Within r2SCAN+rVV10, a polar o-phase (Pca21) HfO2 (110) film with 8 layers of metal ions and vacuum on both sides (polar axis c, with 1 × (O added as a peroxide) on each face per 36 Å² cell) (remark: not checked against measurements) is found to have an avg. O bond length (O CN = 3, lower-E_vac side) of 2.09 Å, an avg. O Bader charge (bound to 3 cations, lower-E_vac face) of -1.29 e, a mean bond length of peroxide O bound to 2 cations (at the face with the lower vacuum level) of 2.21 Å and a mean Bader charge of peroxide O bound to 2 cations (at the face with the lower vacuum level) of -0.69 e. a free-standing (111) film of 5 cation layers cut from monoclinic (P21/c) Hf0.5Zr0.5O2 (Hf and Zr in alternate planes, with 6 H2O taken up on each face per 49 Å² cell) was studied in r2SCAN+rVV10 (remark: not checked against measurements; some molecules are loosely bound and turn easily; sensitive to the arrangement of H), where its mean bond distance from O to its 3 nearest-neighbor cations at the surface where the vacuum level is higher equals 2.11 Å, its avg. O Bader charge (bound to 3 cations, higher-E_vac face) equals -1.31 e, its mean bond distance from O to its 4 nearest-neighbor cations at the surface where the vacuum level is higher equals 2.18 Å, its avg. O Bader charge (bound to 4 cations, higher-E_vac face) equals -1.35 e, its average cation–OH bond length for OH coordinated to 1 cation on the higher-vacuum-level face equals 2.16 Å and its average OH Bader charge on the termination with the higher vacuum level (species bound to 1 cation) equals -0.69 e.